Calculated properties

At the Stillinger-Weber (force field) level, ordered Zn0.75Hg0.25S (P-43m) shows an energy of mixing from HgS and ZnS in the F-43m structure of 9.134 meV/atom.
At the PET-OMat-S (machine-learned potential) level, ZnHg3S4 (P-43m) shows an energy of mixing from HgS and ZnS in the F-43m structure of 11.96 meV/atom.
According to GGA-PBEsol, ordered Zn0.5Hg0.5S (P-4m2) has an energy of mixing from HgS and ZnS in the F-43m structure of 18.54 meV/atom.